* orthorhombic Ni2CuPb [#59]: DFT (r2SCAN) (remark: doubtful: the average over energy may be far from the value at the Fermi level itself, and can even change the other way) near-Fermi-level density of states (DOS, window half-width ≈ 0.2 eV) 0.531 states/eV per atom
* cubic LiIrNiGa [#216]: DFT (r2SCAN) near-Fermi-level density of states (DOS, window half-width ≈ 0.2 eV) 0.323 states/eV per atom, mean Fermi speed 6.926 10⁵ m/s
* MgNi2O3 [Cmmm], on the lattice of MgCu2O3: DFT (PBEsol) near-Fermi-level density of states (DOS, window half-width ≈ 0.2 eV) 0.829 states/eV per atom, spin polarisation of the electronic states near the Fermi level -50.86 %, maximum site-projected spin moment 0.420 μ_B
* Ag3Sn2 [C2/m]: HSE12s near-Fermi-level density of states (DOS, window half-width ≈ 0.2 eV) 0.332 states/eV per atom
* tetragonal V2Cr3 [#139], biaxial ε∥ = -3%, (001) plane: DFT (r2SCAN) near-Fermi-level density of states (DOS, window half-width ≈ 0.2 eV) 0.619 states/eV per atom, ΔE vs. the undeformed cell 35.88 meV/atom, average in-plane stress (tensile positive) -16.38 GPa
* Pd6IrPt [P4/mmm]: DFT (PBEsol) near-Fermi-level density of states (DOS, window half-width ≈ 0.2 eV) 1.684 states/eV per atom
* monoclinic MgHg4Se2Te3 [#12]: DFT (r2SCAN) near-Fermi-level density of states (DOS, window half-width ≈ 0.2 eV) 0.412 states/eV per atom
* monoclinic CuNbS3 [#11]: r2SCAN+rVV10 near-Fermi-level density of states (DOS, window half-width ≈ 0.2 eV) 0.136 states/eV per atom
* orthorhombic ZrTaNb6 [#38], sheared by +2.4% between the [001] and [010] axes: DFT (r2SCAN) near-Fermi-level density of states (DOS, window half-width ≈ 0.2 eV) 1.429 states/eV per atom, ΔE vs. the undeformed cell 0.735 meV/atom, shear stress τ 0.527 GPa
* tetragonal TiNi4Al5 [#123]: PBEsol+SOC near-Fermi-level density of states (DOS, window half-width ≈ 0.2 eV) 0.503 states/eV per atom
* tetragonal indium [#139]: DFT (r2SCAN) near-Fermi-level density of states (DOS, window half-width ≈ 0.2 eV) 0.409 states/eV per atom, mean Fermi speed 16.07 10⁵ m/s
* tetragonal Sn4HgSeTe4 [#107]: DFT (r2SCAN) near-Fermi-level density of states (DOS, window half-width ≈ 0.2 eV) 0.254 states/eV per atom